First-principles data

With rev-vdW-DF2//r²SCAN+rVV10, we obtain for the reaction GeCl2(g) → GeCl2* (addition to dangling bonds; the Ge atom bridges the two sites) at neighbouring atoms of two dimers in one row (bare Ge and bare Ge) on bare germanium (001) wafer surface, 2×1 reconstructed (2.56 nm² simulation cell) (remark: not checked against measurements) an E(product) − E(separated reactants) of -1.26 eV. With CCSD(T)//ωB97X-D3(BJ), we obtain for electron-impact cracking of SbH2(NH2) gas to SbH2⁺ + NH2 + 2e⁻ (remark: not checked against measurements) a 0 K thermochemical limit for the reaction of 11.14 eV. Calculations on H2S on clean GaAs(110) (0.74 intact molecules per nm²) with r²SCAN+rVV10 yield a surface deformation energy of 0.15 eV, a distortion energy of the adsorbate, E_dist,ads of 0.02 eV, an adsorbate-surface interaction energy E_int at the adsorbed geometry of -1.03 eV, a ΔEc,nl on adsorption (nonlocal dispersion term) of -0.17 eV, a ΔZPE_ads of 0.06 eV and a highest normal-mode wavenumber of the adsorbate in the harmonic approximation of 2353 cm-1. With DFT-r2SCAN, we obtain for C (Fd-3m) (stretched along [100], otherwise unconstrained) a lateral strain ε_lat normal to the plane containing the load axis and [010] at 1% longitudinal tensile strain of -0.1 %, a lateral strain ε_lat normal to the plane containing the load axis and [010] at 2.5% longitudinal tensile strain of -0.2 %, a lateral strain ε_lat normal to the plane containing the load axis and [010] at 5% longitudinal tensile strain of -0.3 %, a lateral strain ε_lat normal to the plane containing the load axis and [010] at 7.5% longitudinal tensile strain of -0.4 %, a lateral strain ε_lat normal to the plane containing the load axis and [010] at 10% longitudinal tensile strain of -0.4 % and a lateral strain ε_lat normal to the plane containing the load axis and [010] at 12.5% longitudinal tensile strain of -0.4 %.